At the PET-OMAD-S (machine-learned potential) level, the PtAgBi₂(10-10) surface in P-3m1 (11.5 Å thick film) shows a surface energy of 0.63 J/m².